Simulation summary

## ZB GaAs, Be-vacancy pair (BeGa–VGa), total magnetic moment 3 μB for q = -1 and 2 μB for q = -2, metastable configuration at q = -1
HISS results
remark: the spin is unsure; the pair isn't bound at some charges; such values missed their lab check
FWHM at 0 K of the luminescence from hole capture by a centre of charge -2: 0.11 eV

## α-cristobalite SiO2(101) with 4.9 single silanols per nm², band of the O-H stretch of weakly hydrogen-bonded OH bonded to Si (the higher in wavenumber of 2 such; 2 modes per cell) at the reacting site before the step O-H* + Hf(NEtMe)4 → O-Hf(NEtMe)3* + HNEtMe, 1.6 nm² cell
PBEsol results
remark: such values missed their lab check in r2SCAN+rVV10
mean harmonic wavenumber weighted by IR intensity: 3588 1/cm

## clean W(110), N atom (in CH3N; bonded to C, and to 3 W of the surface) of the adsorbed product of the step NMe2* → NMe* + CH3* (earlier: NMe2 is adsorbed alone), surface coverage 0.88 nm⁻²
RPBE ΔSCF on r²SCAN+rVV10 geometries results
remark: its lab check passed, but had no case like this; the product may have lower forms
N 1s core-level binding energy relative to EF (calibrated against one experimental peak): 397.58 eV

## clean InAs(001) with the β2(2×4) reconstruction, reaction PH2C(CH3)3(g) → PHC(CH3)3* + H* (dissociative adsorption) at the two atoms of one dimer (bare As and bare As), at a top dimer, A_cell = 2.96 nm²
HSE06-D3(BJ)//r²SCAN+rVV10 results
remark: not checked against measurements
energy of the product relative to the separated reactants: -0.54 eV

## monoclinic ZrO2 (space group P21/c), Os on Zr's site, charge -3, spin 1/2, about C1 symmetry, nucleus: Zr with 7 O at 2.05 to 2.36 Å, 3.65 Å from the atom with the most spin
DD-PBE0 on HSE06 geometries results
remark: hardly checked against measurements for such a metal; this charge is never the stable one; the isotropic part lacks core polarization
⁹¹Zr dipolar hyperfine term T (A∥ = a_iso + 2T): -0.70 MHz

## a-In–Ga–Zn–O with cation ratio In:Ga:Zn = 2:1:2, In atom (with a share of the trapped electrons; neighbours O at 2.11, 2.18 and 2.25 Å; nearest metal In at 2.89 Å; 4.06 Å from the defect) at interstitial H (charge -1; as a hydroxyl; nearest metals Zn at 2.4 Å, In at 2.5 Å, Zn at 2.7 Å, In at 2.9 Å and In at 3.0 Å)
r2SCAN results
remark: such values missed their lab check, which had only other elements; a learned potential made the glass; it may ionize in a larger cell; metals trap two of the electrons, and in HSE06 such forms are almost never as stable as charge +1
¹¹⁵In NQCC (C_Q): -310 MHz
asymmetry parameter η of the electric field gradient tensor: 0.78

## wurtzite ZnO (space group P63mc), Te on O's site, charge +1, spin 1/2, about C1 symmetry, nucleus: O with 4 Zn at 1.95 to 1.99 Å, 3.42 Å from the atom with the most spin
HSE06 results
local p-channel spin population (PAW-sphere projection): 0.030 electrons

## gas-phase protolysis SiH(N(CH3)2)3 + N2H4 → SiH(N(CH3)2)2(NHNH2) + HN(CH3)2
ωB97X-D3(BJ) results
length of the newly formed Si–N bond in the first product: 1.72 angstrom
Mayer bond order of the new Si-N bond in the first product: 1.25
first product's Hirshfeld charge on silicon: 0.42 e
length of the newly formed H–N bond in the second product: 1.01 angstrom
H–N Mayer bond order in the second product (new bond): 0.98

## amorphous In-Zn oxide (In:Zn = 2:1), Zn atom (bonded to 4 O; 2.50 Å from the defect) at interstitial H (charge +1; as a hydroxyl; nearest metals Zn at 2.5 Å, In at 2.6 Å, In at 2.7 Å, In at 3.1 Å and Zn at 3.1 Å)
HSE06 on r²SCAN geometries results
remark: such values missed their lab check; a learned potential made the glass; includes a lasting rearrangement of the glass
⁶⁷Zn NMR quadrupolar coupling parameter C_Q: 23.3 MHz

## an O vacancy in amorphous In-Ga-Zn oxide (In:Ga:Zn = 1:3:2)
HISS results
remark: a learned potential made the glass; not checked against measurements
std. dev. over samples of the long-range hopping barrier from the deepest site, charge +2: 0.25 eV

## diamond cubic Si (space group Fd-3m), Pt-Na pair (Pt_Si–Na_i), charge 0, spin 1/2, about C1 symmetry, nucleus: Si with 1 Pt at 2.32 Å and 3 Si at 2.33 to 2.38 Å, 2.32 Å from the atom with the most spin
HSE06 results
remark: the ground state is unsure; the isotropic part lacks core polarization
A_iso(²⁹Si): -56.0 MHz
anisotropic ²⁹Si hyperfine constant b (A∥ = a + 2b): -11.9 MHz

## the reaction HI* → H* + I* on Ru(0001) precovered with 11.8 O per nm², 1.02 nm² cell
harmonic transition-state theory on optB88-vdW//rev-vdW-DF2 results
remark: the same calculation in rev-vdW-DF2 missed its lab check on clean surfaces' barriers; the saddle is mainly another motion than the bond's breaking
log10 kf(200 °C) in s⁻¹: 11.0
log10 kf(300 °C) in s⁻¹: 11.4
log10 kf(400 °C) in s⁻¹: 11.7
common logarithm of the rate constant of the back reaction in s⁻¹ per site, at 300 °C and unit coverages: 6.5

## amorphous Al2O3 on amorphous InGaZnO4, O atom (bonded to 1 N at 1.48 Å and 2 Al at 1.83 to 1.96 Å; bonded to the added N; 1.3 Å into the amorphous Al2O3 from the interface) at an O vacancy with added N (charge +4; spin moment 1 μB; 0.4 Å into the amorphous Al2O3 from the interface) in a stack
HSE06 results
remark: one small model of the interface; includes a wider rearrangement of the stack; an unsure alignment; atoms move off their sites; the passivant doesn't stay bonded at the defect
ground-state IAO charge of O: -0.54 e

## isolated H atom on suspended monolayer h-BN with one N monovacancy, the two faces of the relaxed defect are inequivalent, one labelled upper
transition-state theory on HSE06-D3(BJ) on r²SCAN+rVV10 geometries results
remark: not checked against measurements; only between two bound sites, not for getting free; leaving the opening costs more; rough, by a factor of ten or more; no tunnelling
log10 of the escape rate through the sheet in s⁻¹ from where it lands coming from above, T = 25 °C: -18.4
log10 of the escape rate through the sheet in s⁻¹ from where it lands coming from above, T = 400 °C: -0.8

## amorphous In-Ga oxide (In:Ga = 3:1), In atom (bonded to 5 O at 2.12 to 2.20 Å), defect-free, quenched sample 5
r²SCAN with semicore states results
remark: such values missed their lab check, which had only other elements; a learned potential made the glass
¹¹⁵In NQCC (C_Q): 285 MHz

## a-In–Ga–Zn–O with cation ratio In:Ga:Zn = 1:2:1, Zn atom (bonded to 5 O; 3.83 Å from the defect) at interstitial H (charge -1; as H on metal; nearest metals Ga at 1.6 Å, Ga at 1.8 Å, Ga at 2.8 Å, In at 3.0 Å and Ga at 3.2 Å)
r2SCAN results
remark: not checked against measurements; a learned potential made the glass; usually not the lowest form at this charge; without the cell's charged background, about 0.2 eV higher per unit of positive charge; with the core hole its sign may differ
initial-state Zn 1s core-level binding energy shift relative to the Zn average in the defect-free film: -0.13 eV
Zn 1s binding energy shift in the initial-state approximation, relative to the same atom without the defect: 0.01 eV

## surface step TiI4* + SiCl3* → TiI3* + SiCl3I* at the (131) surface of C54-phase TiSi2 with mixed Si/Ti termination (axes a < b < c)
RPBE//rev-vdW-DF2 results
remark: this method puts whole depositions too far uphill; an adsorbate has partly split
reaction energy with each species adsorbed separately: 0.51 eV

## bare germanium (001) surface with a 2×1 reconstruction, band of the Ge-H stretch of GeH bonded to B and two Ge (one mode per cell) at the reacting site after the step BH3(g) → BH2* + H* (at the two atoms of one dimer (bare Ge and bare Ge)), lateral cell size 2.6 nm²
PBEsol results
remark: not checked against measurements; other bonds also changed, which the equation doesn't show; the product may have lower forms
out-of-plane IR intensity per cell: 13 km/mol

## amorphous In-Ga oxide (In:Ga = 2:1), O atom (bonded to 3 In and 1 Ga at 2.04 to 2.25 Å), defect-free, quenched sample 3
LAK on r²SCAN geometries results
remark: such values missed their lab check; a learned potential made the glass; the sign means little, as η is near 1
electric quadrupole coupling constant C_Q of the O-17 nucleus: 1.92 MHz

## the aqueous cleavage of the Ge-H bond of GeH3-H by HF2⁻ with NH4⁺, 3 further explicit waters, etchant at 1 mol/L, its parts already together, direct path with no adduct
LC-ωPBE-D3(BJ)/SMD//B3LYP-D4 results
remark: this method missed its lab check; the change with temperature is unreliable; ωB97M-V's barriers for Ge and SiGe are far above those from measured etch rates
log10 of the Eyring rate constant per bond (s⁻¹) at 80 °C and 1 M preassociated etchant: -7.6

## periclase (MgO), Ga-Sc pair (GaMg–ScMg), charge +1, spin 1/2, about C2v symmetry, nucleus: O with 5 Mg at 2.07 to 2.13 Å and 1 Ga at 2.17 Å, 2.17 Å from the atom with the most spin, mean of 2 alike
HSE06 results
remark: this charge is never the stable one
local p-channel spin population (PAW-sphere projection): 0.056 electrons

## unsupported 6-cation-layer Hf0.5Zr0.5O2 (111) slab cleaved from the monoclinic P21/c phase, Hf and Zr alternating by plane, bare surfaces, substitutional La on Hf (2) and O vacancies (1) per 49 Å² cell, dopants in the middle of the film
r²SCAN+rVV10 results
remark: not checked against measurements
avg. effective CN of La: 7.05
average La bond length: 2.443 angstrom
average net Bader charge per La atom: 2.15 e
La–La nearest-neighbour separation: 3.65 angstrom
minimum La–oxygen vacancy separation: 1.82 angstrom
mean bond-vector change far from the dopant atoms: 0.11 angstrom

## hydroxylated (-111) surface of monoclinic HfO2, bearing 2.3 terminal and 2.3 bridging OH groups per square nanometre, reaction O-H* + (O)2Hf(NMe2)2* → (O)3Hf(NMe2)* + HNMe2 (later ligand exchange; following O-H* + Hf(NMe2)4 → O-Hf(NMe2)3* + HNMe2 and then O-H* + O-Hf(NMe2)3* → (O)2Hf(NMe2)2* + HNMe2; the grafted Hf is bonded to four O of the surface), 1.31 nm² slab cell
ωB97M-V//r²SCAN+rVV10 results
remark: r2SCAN+rVV10 missed its lab check on barriers; may be largely strain; the path ends above the lowest product, and the step's own rise may be far lower
overall kinetic barrier for reaction and desorption (largest cumulative climb between any state and a later one): 2.09 eV

## the reaction CH3NCCH* → CH3N* + CHC* on Sc/Si-terminated ScSi(010) (axes c < a < b)
harmonic transition-state theory on rev-vdW-DF2 results
remark: this method missed its lab check on barriers
log10 kf(200 °C) in s⁻¹: -0.9
log10 kf(300 °C) in s⁻¹: 1.6
log10 kf(400 °C) in s⁻¹: 3.3
common logarithm of the rate constant of the back reaction in s⁻¹ per site, at 300 °C and unit coverages: 7.9